DFT results

α-cristobalite SiO2(101) with 4.9 single silanols per nm², O atom (in C5H5O3Ru; bonded to O and C; one of 2 alike) of the adsorbed product of the step O-Ru(C5H5)* + O3 → O-Ru(C5H5O3)* (earlier: RuCp2 binds at O-H and loses Cp as CpH), coverage 0.61 per nm² / HSE06 ΔSCF on r²SCAN+rVV10 geometries (remark: not checked against measurements; the product may have lower forms) / O 1s binding energy minus that of O bonded to O in gaseous O$_3$: -2.45 eV